Calculated properties

When a bilayer of MoSSe (Se-Mo-S from the bottom) on MoSSe (S-Mo-Se from the bottom) midway between AbA BcB and AbA CaC stacking (sites lettered from the bottom, anions in capitals, in an applied vertical field D/ε0, positive upward, atoms held fixed) is calculated with rev-vdW-DF2 (remark: not checked against measurements), the energy relative to AbA BcB stacking at -2 V/nm is 15.53 meV per unit cell, the energy relative to AbA BcB stacking at -1 V/nm is 15.34 meV per unit cell, the energy relative to AbA BcB stacking at -0.4 V/nm is 15.23 meV per unit cell, the energy relative to AbA BcB stacking at 0 V/nm is 15.15 meV per unit cell, the energy relative to AbA BcB stacking at 0.4 V/nm is 15.07 meV per unit cell and the energy relative to AbA BcB stacking at 1 V/nm is 14.94 meV per unit cell.
We ran r²SCAN+rVV10 on parallel-stacked bilayer MoS2 at the midpoint of the sliding path from AbA BcB to AbA CaC (sites lettered from the bottom, anions in capitals, in an applied vertical field D/ε0, positive upward, atoms held fixed) (remark: not checked against measurements) and found that its energy relative to AbA BcB stacking at -2 V/nm is 15.02 meV per unit cell, its energy relative to AbA BcB stacking at -1 V/nm is 14.77 meV per unit cell, its energy relative to AbA BcB stacking at -0.4 V/nm is 14.61 meV per unit cell, its energy relative to AbA BcB stacking at 0 V/nm is 14.51 meV per unit cell, its energy relative to AbA BcB stacking at 0.4 V/nm is 14.40 meV per unit cell and its energy relative to AbA BcB stacking at 1 V/nm is 14.25 meV per unit cell.